BP (F-43m) with O on 1.56% of the P sites (6.7×10²⁰ cm⁻³), periodic array of neutral dopants, at the undoped r2SCAN lattice, site symmetry 3m
functional: r2SCAN
remark: not checked against measurements
mean NN distance d$_{NN}$ of O: 1.913 angstrom
shortest bond length around O: 1.654 angstrom
maximum nearest-neighbour distance of O: 2.688 angstrom
O off-centering distance: 0.44 angstrom
magnetic moment per dopant atom: 1 Bohr magnetons
mean radius R$_{1}$ of the replaced atom's first coordination shell in the dopant-free host: 1.964 angstrom

GaP, Sn$_{\mathrm{P}}$ defect, charge +1, spin 1, about C3v symmetry, nucleus: P with 4 Ga at 2.34 to 2.38 Å, 3.88 Å from the atom with the most spin, mean of 6 alike
functional: PBEsol on HSE06 geometries
remark: the ground state is unsure; the isotropic part lacks core polarization; in a test radical the isotropic part was over 25% off the all-electron value
isotropic ³¹P hyperfine coupling constant: 17.4 MHz
³¹P anisotropic hyperfine coupling constant b (A∥ = a + 2b): 11.6 MHz

reaction NiCp2(g) + 10 H2O2(g) → Ni(s) + 10 CO2(g) + 15 H2(g)
functional: optB88-vdW//rev-vdW-DF2
remark: this method missed its lab check, putting depositions too far uphill
ΔE$_{el}$ for the reaction: -28.10 eV
Gibbs free energy of reaction at 200 °C and 1 bar partial pressure of each gas: -38.51 eV
Gibbs free energy of reaction at 300 °C and 1 bar partial pressure of each gas: -40.11 eV
Gibbs free energy of reaction at 400 °C and 1 bar partial pressure of each gas: -41.72 eV

monoclinic Ga$_{2}$O$_{3}$, Li$_{\mathrm{Ga}}$-Ca$_{\mathrm{Ga}}$, charge -2, spin 1/2, on the Ga site with 4 O at a mean 1.84 Å and the Ga site with 6 O at a mean 2.00 Å, about C1 symmetry, nucleus: Ca with 6 O at 2.15 to 2.36 Å, part of the defect, 2.28 Å from the atom with the most spin
functional: HSE06
⁴³Ca nuclear quadrupole coupling constant: -3.58 MHz
electric field gradient asymmetry parameter: 0.23
atomic spin population (Voronoi partitioning): -0.002 electrons
s-orbital spin population in the atom's PAW sphere: -0.002 electrons
d-projected spin magnetization within the atom's PAW sphere: -0.002 electrons

bare, unpassivated (100) TiN, surface Ti atom (bonded to 5 N, and to O of the adsorbate; 0.1 Å below the adsorbate-free surface's top heavy atom; one of 2 alike) beside intact adsorbed RuCpEt(CO)2, θ = 0.86 nm⁻²
functional: RPBE ΔSCF on r2SCAN+rVV10 geometries
remark: its lab check passed, but had no case like this
ΔBE(Ti 2p3/2) vs. the substrate peak: 0.19 eV

Au adatom on bare MgO(100)
functional: transition-state theory on rev-vdW-DF2 with r2SCAN+rVV10's prefactor
remark: the same calculation in r2SCAN+rVV10 missed its lab check on barriers
adatom hop rate per path along the easy diffusion direction at 25 °C: 2.1e+07 s⁻¹
adatom hop rate per path along the easy diffusion direction at 100 °C: 1.6e+08 s⁻¹
adatom hop rate per path along the easy diffusion direction at 250 °C: 1.7e+09 s⁻¹
adatom hop rate per path along the easy diffusion direction at 400 °C: 6.3e+09 s⁻¹

a-InZnO (In:Zn = 1:2), O atom (bonded to 3 In and 1 Zn; 3.85 Å from the defect) at an O vacancy holding two H (charge +2; as one H on metal and a hydroxyl; the missing O was bonded to 1 In and 3 Zn; nearest metals Zn at 1.7 Å, In at 1.9 Å, Zn at 2.2 Å, Zn at 2.7 Å and In at 3.3 Å)
functional: HSE06 on r2SCAN geometries
remark: such values missed their lab check; a learned potential made the glass
NQCC C_Q for ¹⁷O: 1.38 MHz

one F atom on free-standing graphene with a six-atom hole (one ring) whose 6 rim atoms each carry one F, permeation TS
functional: r2SCAN+rVV10
remark: changing places with one of the sheet's atoms may be far easier; changing places with one of the sheet's atoms is probably far easier
absolute height relative to the sheet midplane: 0.14 angstrom
Bader charge on F: -0.50 e
magnetic moment in the PAW sphere of F: 0.02 Bohr magnetons
closest F···C contact distance between guest and sheet: 1.82 angstrom
maximum displacement of the membrane atoms: 1.27 angstrom
membrane deformation energy: 3.25 eV

protolytic elimination of HCl from BCl$_{2}$OH + H$_{2}$O to form BCl(OH)$_{2}$ in the gas phase
functional: transition-state theory with Eckart tunneling on PW6B95-D3(BJ)//ωB97X-D3(BJ)
remark: the same calculation in ωB97M-V missed its lab check on rates
log10 of the high-pressure-limit rate constant (cm³ molecule⁻¹ s⁻¹) at 100 °C: -20.2
log10 of the high-pressure-limit rate constant (cm³ molecule⁻¹ s⁻¹) at 200 °C: -18.8
log10 of the high-pressure-limit rate constant (cm³ molecule⁻¹ s⁻¹) at 300 °C: -17.9
log10 of the high-pressure-limit rate constant (cm³ molecule⁻¹ s⁻¹) at 400 °C: -17.2

rhombohedral perovskite LaAlO$_{3}$, Mg$_{\mathrm{Al}}$ defect
functional: r2SCAN
QTAIM charge of the Mg atom with the defect in the -1 charge state: 1.74 e

tetragonal CuAl$_{2}$ (space group I4/mcm), randomly placed Pd atoms on Cu sites, Cu-site fraction 36%, overall site fraction 11.9/100
functional: PBEsol
crystallographic density D$_{x}$: 4.91 g cm⁻³
volume change relative to the perfect crystal with the same number of lattice sites (uncertainty at least 0.5 percentage points): 3.4 %

(La, P)-codoped t-Hf$_{0.5}$Zr$_{0.5}$O$_{2}$ (P42/nmc) with dopants on 9.38% and 9.38% of cation sites, respectively, relaxed lattice parameters and positions (zero stress), one Hf$_{13}$Zr$_{13}$La$_{3}$P$_{3}$O$_{64}$ SQS, no configurational averaging
functional: r2SCAN+rVV10
remark: the tetragonal cell is distorted, and is tetragonal only on average
mean Bader net atomic charge on lanthanum: 2.17 e
mean Bader net atomic charge on hafnium: 2.73 e
mean Bader net atomic charge on zirconium: 2.69 e
mean Bader net atomic charge on phosphorus: 3.87 e
mean Bader net atomic charge on oxygen: -1.38 e

amorphous 2:1:1 indium-gallium-zinc oxide, O atom (neighbours Ga at 1.82 Å (which has 4 O), In at 2.10 Å (5 O), In at 2.17 Å (6 O)), pristine, quenched model 5, 1 eV broadening, energies calibrated against the measured ZnO peak
functional: r2SCAN with a full core hole
remark: not checked against measurements; a learned potential made the glass
X-ray absorption cross-section σ at O K-edge peak 1 of 2: 1.29 Mb
O K-edge XAS peak cross-section (peak 2 of 2): 0.85 Mb

Br-decorated •Si≡Si_3 center in the near-interface region of a HfO$_{2}$/Si(001) stack, 0.6 Å inside the Si from interface 1, where its top (001) surface meets HfO$_{2}$
functional: HISS
remark: one site in one model; shallow levels aren't counted; a lower structure may be missing
equilibrium charge state for any Fermi level position in the Si gap: 0.00 e

m-HfO$_{2}$, Cu$_{\mathrm{i}}$-Ca$_{\mathrm{Hf}}$, charge +1, atom: O with 1 Cu at 1.82 Å, 2 Hf at 2.11 to 2.19 Å and 1 Ca at 2.32 Å, 1.8 Å from the defect
functional: r2SCAN
QTAIM atomic charge of O in the ground state: -1.15 e
change in O Bader charge relative to the perfect crystal: 0.15 e

O vacancy near the SiO$_{2}$/strained-Si$_{0.75}$Ge$_{0.25}$(001) interface, strain set by Si, 5.7 Å into the amorphous SiO2 from interface 1, total charge 0, reaction: Si-Si + HCl → Si-Cl + H-Si
functional: r2SCAN
remark: one path at one site in one model; an end point may not be fully relaxed; may include a change elsewhere in the stack; the reactants have a lower arrangement; not checked against measurements
reaction energy (negative = exothermic): -1.36 eV

reaction [CH3][N]1[Si]2[N]([CH3])[C]12[CH3]* → cyclo[C(CH3)(NCH3)N(CH3)Si]* on Ni/Si-terminated NiSi(010) (axes b < a < c)
functional: rev-vdW-DF2
remark: further bonds break past the saddle
N–Si distance in the transition state, breaking bond: 2.48 angstrom
absolute value of the transition-state imaginary frequency, frozen slab: 86 cm^-1
net Bader charge of the adsorbate at the transition state: 0.29 e
ZPE(TS) − ZPE(reactant state): -0.02 eV

third transition state in the aqueous cleavage of the Si-H bond of SiH(GeH3)(OH)-H (a cluster model of SiGe) by F⁻, 3 further explicit waters, etchant at 1 mol/L, associative path; at this point: 2 H transfers
functional: ωB97M-V/SMD//B3LYP-D4
IAO net charge q(Si) of the central atom: 1.32 e
intrinsic atomic orbital (IAO) charge of the departing hydrogen: -0.48 e

amorphous 10:1:1 indium-gallium-zinc oxide, Zn atom (bonded to 4 O; 3.68 Å from the defect) at an O vacancy holding one H (charge +1; as H on metal; the missing O was bonded to 4 In; nearest metals In at 2.1 Å, In at 2.1 Å, In at 2.5 Å, In at 2.9 Å and Zn at 3.7 Å)
functional: HSE06 on r2SCAN geometries
remark: such values missed their lab check; a learned potential made the glass
⁶⁷Zn NMR quadrupolar coupling parameter C_Q: -17.0 MHz

Al(CH$_{3}$)$_{2}$ adsorbed on the Al/Ni-terminated (110) surface of NiAl precovered with 3.0 Me-amd per nm², 1.64 nm² cell, Me-amd: N,N'-dimethylacetamidinate
functional: r2SCAN+rVV10//rev-vdW-DF2
remark: the same calculation in rev-vdW-DF2 missed its lab check on clean surfaces; the clean surface's cell may differ in width
E$_{ads}$ − E$_{ads}$(clean surface), positive if weaker: 0.31 eV

BiSbTe3 (space group P2/m), interstitial Ru, an ordered alloy
functional: r2SCAN+rVV10 with HSE06 band edges
remark: an unsure finite-size correction; a lower state may be missing; such peaks were too low in GaN; this method missed its lab check on levels
emission peak energy for radiative electron capture in charge state -1: 0.20 eV

(0001)-oriented AlN with three-quarters of a monolayer of fluorine atoms, referenced to the topmost aluminum layer, Cl atom (bonded to Mo; one of 2 alike) of intact adsorbed MoO2Cl2, θ = 1.00 nm⁻²
functional: HSE06 ΔSCF on r2SCAN+rVV10 geometries
remark: its lab check passed, but had no case like this; the slab has an unscreened polarization field; the slab's own field lowers the top's lines by roughly 0.55 eV against the substrate's; a bond of the surface opens; less sure, as electrons probably drifted into a level that the hole pulls down
binding energy E$_{b}$ of the chlorine 2p3/2 level with respect to the vacuum level of the surface without adsorbates (calibrated to one measured line): 206.01 eV

wurtzite-type Ga$_{0.67}$Sc$_{0.33}$N(0001) capacitor with C-terminated TaC(111) electrodes at zero bias, monodomain layer 8 cation planes thick, lower-fraction cation ordered into zigzag chains, abrupt junctions, B1-phase TaC strained to be commensurate with the layer, plane index rising toward the interface P points to
functional: r2SCAN+rVV10
remark: not checked against measurements
layer-averaged cation Bader charge (cation layer 1): 1.68 e
layer-averaged cation Bader charge (cation layer 2): 1.69 e
layer-averaged cation Bader charge (cation layer 3): 1.70 e
layer-averaged cation Bader charge (cation layer 4): 1.70 e
layer-averaged cation Bader charge (cation layer 5): 1.70 e
layer-averaged cation Bader charge (cation layer 6): 1.69 e

a-GaZnO (Ga:Zn = 2:1), Ga atom (bonded to 4 O; 3.76 Å from the defect) at interstitial H (charge +1; as a hydroxyl; nearest metals Ga at 2.3 Å, Ga at 2.4 Å, Ga at 2.6 Å, Zn at 2.6 Å and Zn at 3.0 Å)
functional: LAK on r2SCAN geometries
remark: such values missed their lab check; a learned potential made the glass
⁷¹Ga NMR quadrupolar coupling parameter C_Q: 17.5 MHz